r²SCAN run on tetragonal OsLaSi3 [I4mm] finished: heat of formation = -0.67 eV/atom
GGA-PBEsol run on trigonal CTiV [P-3m1], 2 + 2 superlattice finished: heat of formation = -0.58 eV/atom
rVV10 run on Zr4TeSe7 [P3m1] finished: heat of formation = -1.25 eV/atom
PET-OMAD-S (machine-learned potential) run on monoclinic GaIn2YN4 [Pm] finished: heat of formation = -0.51 eV/atom
HSE06 run on tetragonal SnMnRb2S4 [I-42m] finished: heat of formation = -1.04 eV/atom
HSE06 run on tetragonal Ga3PtBa [I4mm] finished: heat of formation = -0.70 eV/atom
GGA-PBEsol run on monoclinic TiZnAg2S3Te [Cm] finished: heat of formation = -0.55 eV/atom
r²SCAN run on tetragonal AlZnAu2La [I-4m2] finished: heat of formation = -0.71 eV/atom
MACE-MPA-0 (machine-learned potential) run on tetragonal Al4PN2Sb [P-4m2] finished: heat of formation = -0.68 eV/atom
r²SCAN run on monoclinic AcK2SbS4 [P2/m] finished: heat of formation = -1.49 eV/atom
GGA-PBEsol run on SrO [P63/mmc], started as P63/mmc finished: heat of formation = -2.74 eV/atom; vs lab value: SrO (NaCl type, Fm-3m): formation enthalpy = -592 kJ/mol, or -3.068 eV/atom (298 K)
rVV10 run on monoclinic NbW2S3Se3 [Cm] finished: heat of formation = -0.78 eV/atom